With DFT-r2SCAN, we obtain for LiAc2AgO4(110) [P4/mmm] an ionization potential (IP) of 4.86 eV.

With r²SCAN+rVV10, we obtain for MgGa2SiN4(102) [I-42m] an ionization potential (IP) of 5.34 eV.